Simulation summary

| Crystal | Symmetry | Functional | Theoretical bandgap [eV] |
|---|---|---|---|
| Au2TlBiCl6 | R-3 | SG4 | 2.1 |
| Sb2Se2Te | R-3m | M06 | 1.6 |